[DFT-r2SCAN] (-112) Zr7O11N2 surface [#1]: E_surf = 1.16 J/m^2
[DFT-r2SCAN] (331) Mg3CdTe4 surface [#215]: E_surf = 0.45 J/m^2
[DFT-r2SCAN] hexagonal WC [P-6m2], (20-21) surface: E_surf = 3.92 J/m^2; vs observed: WC (P-6m2): mean surface energy 2.8 J/m²
[DFT-r2SCAN] (133) YMg10Ag2 surface [#69]: E_surf = 0.92 J/m^2
[DFT-r2SCAN] Ho2Pd2Pb [P4/mbm], (100) surface: E_surf = 1.25 J/m^2
[DFT-r2SCAN] (231) Cu4SiP8 surface [#88]: E_surf = 0.87 J/m^2
[DFT-r2SCAN] V10Ge3Si3 [Fmm2], (115) surface: E_surf = 2.23 J/m^2
[DFT-r2SCAN] (01-12) CoNiSi4 surface [#166], spin-paired calculation: E_surf = 1.47 J/m^2
[DFT-r2SCAN] (001) Hf15VO32 surface [#8]: E_surf = 1.20 J/m^2
[DFT-r2SCAN] (110) PdGe2 surface [#58]: E_surf = 0.84 J/m^2
[DFT-r2SCAN] (31-1) CuNi2O4 surface [#12]: E_surf = 0.71 J/m^2
[r2SCAN+rVV10] (001) CaScBi surface [#129]: E_surf = 0.54 J/m^2
[r2SCAN+rVV10] silver(I) tricyanomethanide (AgC4N3) [#46], (031) face (remark: perhaps lowered by a distortion): E_surf = 0.38 J/m^2
[DFT-PBEsol] (111) Zr4TaAl3 surface [#140]: E_surf = 2.00 J/m^2
[DFT-r2SCAN] Ti2AuAl [P4/mmm], (100) surface: E_surf = 1.80 J/m^2
[DFT-r2SCAN] (100) Li2SnTeO6 surface [#34]: E_surf = 1.09 J/m^2